First-principles data

- Ga3NAs2 (space group P3m1): SG4 volume per atom 18.6 Å3/atom
- LiTiRuSb (space group #216): LDA volume per atom 14.5 Å3/atom